First-principles data

According to DFT (r2SCAN), In3Ga3Bi (R-3) has a Ga–Ga nearest-neighbor distance of 2.80 Å, a nearest-neighbour In–Ga distance of 2.88 Å and a nearest-neighbour In–Bi distance of 3.20 Å.